Simulation summary

crystal  space group  case  theory  longest distance from V to its first shell of neighbours [Å]  strain normal to the (001) plane [%]
CrV2CN2  Fmmm  -0.5% biaxial strain in the (001) plane  PBEsol  2.207  0.308